| Compound | Space group | Functional | Remark | Result |
|---|---|---|---|---|
| trigonal PbHgSeTe | P3m1, trigonal | TPSSh | - | calculated energy band gap 0.3 eV |
| U2Fe3Si | P63/mmc | DFT (LDA) | doubtful: it includes the strain energy of another functional's geometry | ΔE_f -0.5 eV/atom |